[HSE] 4H-SiC, Be–Ga complex (BeSi–GaSi), most stable configuration of each charge state (remark: the spin is unsure; not checked against measurements): relaxation volume of the defect with charge 0 = 3.5 Å³, rate of change of formation energy with (001) in-plane biaxial tensile strain at charge 0 = -4 meV/%, rate of change of the formation energy with uniaxial-stress tensile strain along [100], q = 0, lowest value over orientations = -45 meV/%, highest slope of formation energy vs. tensile strain among defect orientations, uniaxial stress along [100], charge 0 = 77 meV/%